First-principles data

compound  system  functional  remark  molecular E_ads, negative for exothermic adsorption [eV]
amorphous HfO2 with 6.7 OH per nm²  (cyclopentadienyl)tris(dimethylamido)hafnium adsorbed on a full inhibitor layer of 2,2,6,6-tetramethyl-3,5-heptanedione (enol) (bound by Hthd + OH* → C11H19O2* + H2O; 1.7 per nm²), less one molecule per cell,, 1.19 nm² cell  ωB97M-V//r2SCAN+rVV10  not checked against measurements; one patch of a glass that a learned potential made  -1.32
amorphous Si3N4 film surface with NH2 and NH site densities of 4.3 and 4.3 nm⁻², respectively  MoO2Cl2 adsorbed on a full inhibitor layer of HCOOH (bound by HCOOH + NH2* → CHO2* + NH3; 4.3 per nm²), supercell area of 1.16 nm²  r2SCAN+rVV10  not checked against measurements; one patch of a glass that a learned potential made; the slab has a lower form  -0.99
bare W(110)  1,3-diisopropylimidazol-2-ylidene adsorbed, 1.13 nm² cell  rev-vdW-DF2//r2SCAN+rVV10  this method missed its lab check on desorption  -3.54
bare TiN(100) surface  butylamine adsorbed, supercell area of 1.16 nm²  r2SCAN+rVV10  not checked against measurements  -1.34
bare Ru(0001)  (1-ethyl-1,4-cyclohexadiene)(ethylbenzene)ruthenium adsorbed on a full inhibitor layer of trimethoxy(propyl)silane (bound by Si(nPr)(OMe)3 → SiC6H15O3* + ½ H2; 1.9 per nm²), less one molecule per cell,, 1.57 nm² cell  r2SCAN+rVV10  not checked against measurements  -1.82
amorphous Al2O3 with 7.2 OH per nm²  bis(ethylbenzene)molybdenum adsorbed on a full inhibitor layer of aniline (bound by aniline + OH* → C6H6N* + H2O; 4.5 per nm²), less one molecule per cell,, 1.11 nm² cell  r2SCAN+rVV10  not checked against measurements; one patch of a glass that a learned potential made; the slab has a lower form  -0.88
a-WO3 with 4.1 OH/nm² (W native oxide model)  trichloro(cyclopentadienyl)hafnium adsorbed, supercell area of 1.46 nm²  ωB97M-V//r2SCAN+rVV10  not checked against measurements; one patch of a glass that a learned potential made  -1.30
bare Cu(111)  tricarbonyl(trimethylenemethane)ruthenium adsorbed on a full inhibitor layer of pivalic acid (bound by tBuCOOH → C5H9O2* + ½ H2; 3.4 per nm²), less one molecule per cell,, 1.48 nm² cell  r2SCAN+rVV10  not checked against measurements; the inhibitors move aside, over an unknown barrier  -1.16
amorphous TiO2 with 4.1×10¹⁴ OH/cm²  bis(ethylcyclopentadienyl)ruthenium adsorbed on a full inhibitor layer of ethanol (bound by EtOH + OH* → C2H5O* + H2O; 4.1 per nm²), supercell area of 1.46 nm²  rev-vdW-DF2//r2SCAN+rVV10  not checked against measurements; one patch of a glass that a learned potential made  -0.66
amorphous SiO2 with 4.1 OH per nm²  MoOCl4 adsorbed, 1.45 nm² cell  HSE06-D3(BJ)//r2SCAN+rVV10  not checked against measurements; one patch of a glass that a learned potential made; the slab has a lower form  -0.97
clean molybdenum (110) surface  MoO2Br2 adsorbed on a full inhibitor layer of bis(dimethylamino)dimethylsilane (bound by SiMe2(NMe2)2 → SiC6H17N2* + ½ H2; 2.0 per nm²), less one molecule per cell,, supercell area of 1.54 nm²  optB88-vdW//r2SCAN+rVV10  not checked against measurements  -5.55